KTaTe2 (potassium tantalum telluride) (space group #187) was studied in derived from a calculation of effective masses (r2SCAN on HSE06+D3's structure, without spin-orbit coupling), where its electron–hole directional contrast (r2SCAN) equals 20.0.